Simulation summary

rev-vdW-DF2 predicts that the band of the scissor of SiH2 bonded to Cl and Ge (one mode per cell) at the reacting site after the step SiH3Cl(g) → SiH2Cl* + H* (at the two atoms of one dimer (bare Si and bare Ge)) on clean Si(001)-(2×1) surface (simulation cell of 2.4 nm²) (remark: the product may have lower forms) has a harmonic wavenumber of 894 cm⁻¹.
rev-vdW-DF2 gives Cu_i (intralayer) in free-standing monolayer 2H-MoSe₂ (remark: the same atoms are lower as another defect; not checked against measurements) a binding energy of the free neutral atom to the sheet (positive if bound) of -1.21 eV.
DD-PBE0 on HSE06 geometries predicts that a pair made of substitutional W on the Hf site and substitutional Y on the Hf site (WHf–YHf) in ordered Hf₀.₅Zr₀.₅O₂ in Pc, monoclinic (polar orthorhombic phase, Hf and Zr in alternate (001) planes, charge 0, spin 1/2, about C1 symmetry, nucleus: Zr with 7 O at 2.03 to 2.27 Å, 3.49 Å from the atom with the most spin) (remark: not checked against measurements) has a ⁹¹Zr quadrupole coupling constant CQ of 23.3 MHz.
r2SCAN+rVV10//rev-vdW-DF2 gives the reaction Ti(CH3CH(CH3)O)4(g) + 3 Al(CH3)3(g) → Al3Ti(s) + 4 CH3CHCH2(g) + 5/3 CH3CCH(g) + 4 CO(g) + 73/6 H2(g) (remark: this method missed its lab check, putting depositions too far uphill) an electronic energy of reaction of 20.42 eV, a ΔrG at 200 °C, pi = 1 bar for every gas of 6.98 eV, a ΔrG at 300 °C, pi = 1 bar for every gas of 4.74 eV and a ΔrG at 400 °C, pi = 1 bar for every gas of 2.48 eV.
ωB97M-V//ωB97X-D3(BJ) predicts that gaseous ScEt2(NH2) (name: amidodiethylscandium) has a cation relaxation energy (E_relaxed − E_neutral geometry) of -0.74 eV.
harmonic transition-state theory on RPBE//rev-vdW-DF2 gives HCOOH(a) → COOH(a) + H(a) on Ru(0001) precovered with 1.3 2,4-dimethylpentadienyl/nm² (1.59 nm² cell, dmpd: 2,4-dimethylpentadienyl) (remark: the saddle has no imaginary mode on a rigid slab; any barrier to entering the layer is left out) a log10 of the reactive sticking probability at 300 °C, assuming no blocking by the layer of -8.2.
transition-state theory on rev-vdW-DF2//r2SCAN+rVV10 predicts that the reaction O-Zr(NMe2)3* + H2S → O-Zr(NMe2)2(SH)* + HNMe2 (co-reactant's ligand exchange; following O-H* + Zr(NMe2)4 → O-Zr(NMe2)3* + HNMe2; the grafted Zr is bonded to one O and one OH of the surface) on α-cristobalite SiO₂(101) slab with 4.9 single Si–OH groups per square nanometer of surface (simulation cell of area 1.63 nm²) (remark: r2SCAN+rVV10 missed its lab check on barriers; the products lie above the transition state; the starting surface has a lower form) has a log10 surface reaction rate constant (s⁻¹, from the adsorbed state, 300 °C) of 10.0 and a log10 surface reaction rate constant (s⁻¹, from the adsorbed state, 400 °C) of 10.3.
DFT (PBEsol) predicts that the Be interstitial (Beᵢ) in GaP (in the most stable geometry along its diffusion pathway) (remark: not checked against measurements) has a principal value of the isotropic elastic dipole tensor, P, for q = +2 and EF = E_VBM (positive = expansive) of 5.2 eV.
r2SCAN meta-GGA gives the nearest metal to an H on metal at interstitial H (charge -1) in amorphous mixed oxide of indium, gallium and zinc in the atomic proportions 1:4:1 (remark: such values missed their lab check; a learned potential made the glass; some sites include a lasting rearrangement of the glass; most sites probably have a lower form) a mean absolute ⁶⁷Zn quadrupolar coupling constant C_Q over 5 sites where that atom is Zn of 24.3 MHz, a minimum magnitude of the ⁶⁷Zn quadrupolar coupling constant C_Q over 5 sites where that atom is Zn of 15.3 MHz, an unsigned ⁶⁷Zn QCC (C_Q), max. over 5 Zn sites of 30.3 MHz, a 1σ spread in the magnitude of C_Q(⁶⁷Zn) across 5 Zn sites of 5.7 MHz, a magnitude of the ⁷¹Ga quadrupole coupling constant C_Q, averaged over 21 sites where the metal is Ga of 19.2 MHz and a minimum magnitude of C_Q(⁷¹Ga) over 21 such Ga sites of 5.6 MHz.
HSE06 hybrid DFT gives tetragonal (P42/nmc) Hf0.25Zr0.75O2 with Gd on 6.25% of the cation sites and compensating vacancies on 1.56% of the O sites (stress-free, one quasi-random Zr23Hf7Gd2O63 cell) (remark: not checked against measurements) a direction-averaged optical permittivity of 4.60.
r2SCAN meta-GGA gives an O atom (bonded to 4 In; 3.11 Å from the defect) at an O vacancy (charge 0; the missing O was bonded to 4 In; nearest metals In at 1.8 Å, In at 2.1 Å, In at 2.2 Å, In at 2.8 Å and In at 3.5 Å) in amorphous mixed oxide of indium, gallium and zinc in the atomic proportions 4:1:1 (remark: such values missed their lab check; a learned potential made the glass; includes a lasting rearrangement of the glass) a C_Q(¹⁷O) of -1.20 MHz and an asymmetry ηQ of the quadrupole coupling tensor of 0.78.
PBE0-D3(BJ)/SMD//B3LYP-D4 gives the cleavage of the Sn–O bond by HCl in water for the SnF₃-OSn(OH)₃ cluster model of SnO₂ (pathway with the new ligand coordinating to the metal first, 3 additional explicit waters, preformed etchant complex at 1 mol/L) (remark: this method missed its lab check; the change with temperature is unreliable; the metal has fewer neighbors than in many solids, so may react far more easily than its film; the metal may hold too few waters; ωB97M-V's barriers on metals are below measured ones; forms with a further bridge, which can be much lower, were left out) a log₁₀(k_TST/s⁻¹) per bond (80 °C, [preassociated etchant] = 1 M) of 3.4.
r2SCAN meta-GGA gives an O atom (bonded to 3 In and 1 Ga; 3.69 Å from the defect) at interstitial H (charge -1; as H on metal; nearest metals In at 1.7 Å, In at 2.3 Å, Ga at 3.0 Å, In at 3.1 Å and Ga at 3.1 Å) in non-crystalline In-Ga oxide of metal composition In:Ga = 1:2 (remark: not checked against measurements; a learned potential made the glass; usually not the lowest form at this charge; without the cell's charged background, about 0.2 eV higher per unit of positive charge; with the core hole its sign may differ) an initial-state contribution to the O 1s binding energy shift from the average over O atoms in the defect-free film of 0.43 eV and a defect-induced initial-state shift in the O 1s binding energy of the same atom of -0.21 eV.
RPBE//rev-vdW-DF2 predicts that C₂H₄ adsorbed on the Rh(100) surface (remark: the same calculation in rev-vdW-DF2 missed its lab check) has an adsorption energy E_ads (negative = bound) of -0.66 eV and a ΔEf [CH₄(g)/H₂(g) reference] of 1.76 eV.
r2SCAN meta-GGA predicts that an In atom (with a share of the trapped electrons; neighbours O at 2.14, 2.20, 2.23 and 2.23 Å; nearest metal Zn at 2.58 Å; 1.97 Å from the defect) at an O vacancy with one H 3.0 Å away (charge -1; as H on metal; the missing O was bonded to 1 In, 1 Ga and 1 Zn; the metals nearest to the vacant site are Zn at 1.6 Å, In at 2.0 Å, Ga at 2.5 Å, Zn at 3.1 Å and Zn at 3.5 Å) in a-InGaZnO₄ model prepared by cooling at 270 K/ps (remark: such values missed their lab check, which had only other elements; a learned potential made the glass; it may ionize in a larger cell; metals trap two of the electrons, and in HSE06 such forms are almost never as stable as charge +1; includes a lasting rearrangement of the glass) has a ¹¹⁵In nuclear quadrupole coupling constant (C_Q) of 365 MHz and an asymmetry ηQ of the quadrupole coupling tensor of 0.61.
HSE06 on r2SCAN geometries predicts that an O atom (bonded to 1 In and 2 Ga; 3.30 Å from the defect) at an O vacancy holding one H (charge -1; as H on metal; the missing O was bonded to 1 In, 1 Ga and 1 Zn; nearest metals Ga at 1.8 Å, Zn at 2.1 Å, In at 2.6 Å, Zn at 3.0 Å and Ga at 3.2 Å) in amorphous mixed oxide of indium, gallium and zinc in the atomic proportions 1:2:1 (remark: such values missed their lab check; a learned potential made the glass; it may ionize in a larger cell; metals trap two of the electrons, and in HSE06 such forms are almost never as stable as charge +1) has a C_Q(¹⁷O) of 5.85 MHz.
r2SCAN+rVV10 predicts that wurtzite-type AlN with beryllium substituted on 16.7% and zirconium on 16.7% of the cation sites (σ = 0, Al₃₂Be₈Zr₈N₄₈ SQS (one configuration), homogeneous P reversal, wurtzite → h-BN-like → inverted wurtzite) has a mean anion–cation relative displacement of 1.077 Å and an effective charge per anion over the polarization reversal path of -2.93 e.
LC-ωPBE-D3(BJ)/SMD//B3LYP-D4 gives the aqueous oxidation of the Si-H bond of SiH(NH₂)₂-H (a cluster model of H-rich nitride or polysilazane) by H₂O₂ (1 M etchant, +3 explicit H2O, multi-step oxidation) (remark: this method missed its lab check) a ΔG‡ of TS4 measured from the separated reactants at 25 °C (step with 3 H transfers) of 24.5 kJ/mol, a relative Gibbs energy of intermediate 4 (adduct, 25 °C, separated reactants taken as zero) of -40.3 kJ/mol, a Gibbs energy of the fifth transition state relative to the separated reactants (H-O forms, Si-H breaks and O-O breaks, 25 °C) of 38.2 kJ/mol and a Gibbs free energy of the product complex relative to the separated reactants at 25 °C of -476.9 kJ/mol.
DLPNO-CCSD(T)/CBS//B3LYP-D4 plus ωB97M-V/SMD solvation gives the aqueous cleavage of the Ga-N bond of [Ga(OH)3-NH2]⁻ (a cluster model of GaN in an alkali) by F⁻ (3 further explicit waters, etchant at 1 mol/L, a path on which the metal first binds the new group) (remark: this method missed its lab check; continuum solvation is poor at so high a charge; includes the metal's uptake of water; the metal may hold too few waters) a G_rel of the 1st TS (forming Ga–F bond, 25 °C, zero at separated reactants) of 65.3 kJ/mol.
r2SCAN ΔSCF on r2SCAN+rVV10 geometries gives an O atom (bonded to C; one of 2 alike) of intact adsorbed dicobalt hexacarbonyl tert-butylacetylene on bare C54-phase TiSi₂(001) (adsorbed at a surface density of 0.64 × 10¹⁴ per cm²) (remark: not checked against measurements; the thin slab distorts; the surface is metastable, as it has a lower form; partly dissociated, with a bond stretched by over 18%; a charge-transfer final state, so the main line may lie higher) a ΔEB(O 1s) + Φ(adsorbate-free surface), relative to gaseous Co2(CO)6(HC≡CtBu), O bonded to C of -2.91 eV and a final-state (screening) part of the O 1s shift (relative to O bonded to C in gaseous CCTBA, after adding the adsorbate-free surface's work function) of -2.03 eV.
ωB97X-D3(BJ) gives an intermediate of the gas-phase ligand exchange MnCp2 + Al(CH3)3 → Mn(CH3)Cp + Al(CH3)2Cp (sextet, with both the old and the new bonds) (remark: a ground state's spin is unsure) a relative entropy at 298 K and 1 bar (vs. separated reactants) of -184.5 J/(mol K).
r2SCAN meta-GGA gives a Zn atom (bonded to 4 O; 3.81 Å from the defect) at an O vacancy holding two H (charge 0; as two H on metals; the missing O was bonded to 2 Ga and 1 Zn; nearest metals Zn at 1.7 Å, Ga at 2.3 Å, Ga at 2.3 Å, Zn at 3.4 Å and Ga at 3.4 Å) in non-crystalline Ga-Zn oxide of metal composition Ga:Zn = 1:2 (remark: not checked against measurements; a learned potential made the glass; with the core hole its sign may differ) an initial-state contribution to the Zn 1s binding energy shift from the average over Zn atoms in the defect-free film of 0.10 eV and a defect-induced initial-state shift in the Zn 1s binding energy of the same atom of 0.03 eV.
r2SCAN on HSE06 geometries predicts that a pair made of substitutional B on the C site and substitutional N on the C site (BC–NC) in 3C-SiC in F4̄3m, cubic (3C polytype, charge +1, spin 1/2, about Cs symmetry, nucleus: B with 4 Si at 1.91 to 1.98 Å, part of the defect and with the most spin) (remark: in a test radical the isotropic part was over 25% off the all-electron value) has a ¹¹B isotropic HFCC of 27.8 MHz and an A_dip(¹¹B) (A∥ = A_iso + 2A_dip) of 20.8 MHz.
rev-vdW-DF2 predicts that an ordered monolayer of the thiol C11H25NS (R-SH → RS* + ½ H2, R = 11-aminoundecyl) on bare W(110) substrate (grafting density 3.54 molecules/nm², 1 per simulation cell) (remark: this kind of calculation missed its lab check; such tilts were far too large) has a tilt angle of the tails relative to the surface normal of 50 °.
r2SCAN+rVV10 predicts that the reaction Zr(NMe2)4 → Zr(NMe2)3* + NMe2* (dissociative adsorption) on monoclinic-phase HfO₂(1̄11) with no adsorbates (surface supercell of 1.31 nm²) (remark: not checked against measurements) has a binding energy before reaction (negative if bound) of -3.87 eV and a ΔE_rxn from the separated reactants to the product, at the most favourable site found of -4.21 eV.
HSE06 on r2SCAN geometries gives an O atom (bonded to 1 In and 2 Ga; 2.96 Å from the defect) at interstitial H (charge +1; as a hydroxyl; nearest metals In at 2.4 Å, Ga at 2.4 Å, Ga at 2.5 Å, In at 2.6 Å and In at 3.8 Å) in non-crystalline In-Ga oxide of metal composition In:Ga = 1:1 (remark: such values missed their lab check; a learned potential made the glass) a C_Q(¹⁷O) of 6.01 MHz.
r2SCAN meta-GGA gives an O atom (neighbours Zn at 1.94 Å (which has 4 O), Zn at 1.97 Å (4 O), Zn at 1.98 Å (4 O), Zn at 2.05 Å (3 O); 2.85 Å from the defect) at an O vacancy (charge 0; the missing O was bonded to 4 Zn; nearest metals Zn at 1.3 Å, Zn at 1.7 Å, Zn at 1.8 Å, Zn at 2.9 Å and Zn at 3.5 Å) in non-crystalline Ga-Zn oxide of metal composition Ga:Zn = 1:5 (remark: not checked against measurements; a learned potential made the glass; with the core hole its sign may differ) an initial-state contribution to the O 1s binding energy shift from the average over O atoms in the defect-free film of -0.33 eV and a defect-induced initial-state shift in the O 1s binding energy of the same atom of -0.39 eV.
HSE06 on r2SCAN+rVV10 geometries predicts that Al₀.₇₅Sc₀.₂₅N:Si with compensating cation vacancies, layered hexagonal with the layers fixed flat, cation-site fractions 6.25% Si and 2.08% vacant (epitaxial constraint: wurtzite-phase (0001), biaxial strain 0%, single quasirandom configuration, Al₃₂Sc₁₂Si₃N₄₈) (remark: not checked against measurements) has a valence band maximum relative to that of the wurtzite film, aligned at the anions of 0.58 eV and an energy of the lowest unoccupied state measured from the wurtzite film's, with the anions as the common reference of -0.37 eV.
DD-r2SCAN + one-dimensional multiphonon theory with HSE06 coupling gives a pair made of substitutional Mg on the Al site and a missing Al atom (MgAl–VAl) in AlN (spin state with total moment 2 μB for defect charge 0 and 3 μB for defect charge -1) (remark: the spin is unsure; may be a broken-symmetry spin state; the carrier changes its orbital on the way; other routes probably dominate; such values missed their lab check badly, and real capture can be far faster) a hole capture cross section by direct multiphonon emission at 300 K for the defect in charge state -1 of 1.7e-18 cm².
DD-r2SCAN gives substitutional Ti on the Si site (TiSi) in orthorhombic Si₂N₂O in Cmc2₁, orthorhombic (spin-polarized, total moment 2 μB at charge state -2 and 1 μB at charge state -3, not the lowest-energy structure but a metastable one at charge state -2) (remark: one charge is never the lowest (negative U); such values missed their lab check) a PL FWHM (0 K, electron capture, initial charge -2) of 0.72 eV and a photoluminescence linewidth at 0 K for recombination of a valence-band hole with the defect in charge state -3 of 0.66 eV.
HSE06 hybrid DFT predicts that N on B's site in BN in F-43m (charge -1, spin 1/2, about Cs symmetry, nucleus: B with 4 N at 1.55 to 1.61 Å, 3.11 Å from the atom with the most spin, mean of 2 alike) has a ¹¹B nuclear quadrupole coupling eQV_zz/h of 0.51 MHz, an asymmetry of the EFG tensor of 0.80, a Voronoi atomic spin population ρ of 0.003 electrons, an atomic s spin population ρs (PAW sphere) of 0.001 electrons and an atomic p spin population ρp (PAW sphere) of 0.002 electrons.
RPBE//rev-vdW-DF2 predicts that the reaction Ni(CH2CHCH2)(Cp)* → Ni(Cp)* + CH2CHCH2* on Si-terminated NiSi2(111) precovered with 5.2 CH2CHCH2 per nm² (A = 1.15 nm²) (remark: the surface itself rearranges; the layer rearranges into a lower form than its reference; the barrier may be too high, as the path starts above the reactants' lowest state; counts from the reactant's rearranged layer; the top may be too high, as its layer is in a higher form than the reactant's; the search may have missed a lower arrangement of the layer; the path may rise further; a lower path may have been missed; only an estimate, as no saddle converged; the reactant is unbound in this method, so this means little) has an activation energy from the adsorbed reactant of 5.10 eV.